compound	theory	result
I41/a CaZnF4(112) on R-3m SrNiF6(10-10)	r2SCAN+rVV10 with HSE06 band edges	hole barrier from CaZnF₄ into SrNiF₆ 1.11 eV; electron barrier from SrNiF₆ into CaZnF₄ 5.10 eV
FeNi₃(111) [Pm3̄m] on Cr₂O₃(0001) [R3̄c]	r2SCAN+rVV10	smallest cross-interface atomic separation 2.19 Å; interface dipole barrier 1.62 eV
TaN(101̄0) [P6̄m2] on TmTl(110) [Pm3̄m]	r2SCAN+rVV10	work of separation 2.19 J/m2; smallest cross-interface atomic separation 2.20 Å; contact potential difference V_CPD 1.50 eV
MgTe(101̄0) [P6₃mc] on PbTi₃O₇(101) [P2₁/m]	r2SCAN+rVV10	work of separation 0.538 J/m2; smallest cross-interface atomic separation 1.93 Å; interface dipole barrier 1.08 eV
Nb₃Te₄(101̄0) [P6₃/m] on Mo(110) [Im3̄m]	r2SCAN+rVV10	work of separation 2.23 J/m2; smallest cross-interface atomic separation 2.54 Å; contact potential difference V_CPD -1.04 eV
LaSi2 on BeTe(001)	r²SCAN	specific interfacial energy -0.324 J/m2
interface of ZnCdSe (Zn fraction 0.5625) with CdMgS (Cd fraction 0.1875), coherently strained to (001)-oriented Zn₀.₇₅Cd₀.₂₅Se	HSE06 with spin–orbit coupling	electron barrier from Zn₀.₅₆₂₅Cd₀.₄₃₇₅Se into Cd₀.₁₈₇₅Mg₀.₈₁₂₅S 0.709 eV; hole barrier from Zn₀.₅₆₂₅Cd₀.₄₃₇₅Se into Cd₀.₁₈₇₅Mg₀.₈₁₂₅S 1.33 eV; theoretical bandgap of Zn₀.₅₆₂₅Cd₀.₄₃₇₅Se 1.79 eV; theoretical bandgap of Cd₀.₁₈₇₅Mg₀.₈₁₂₅S 3.82 eV
Sr₃SiO₅(110) [P4/ncc] on ZnO(101̄0) [P6₃mc]	r2SCAN+rVV10	work of separation 1.20 J/m2; smallest cross-interface atomic separation 2.01 Å; interface dipole barrier -1.74 eV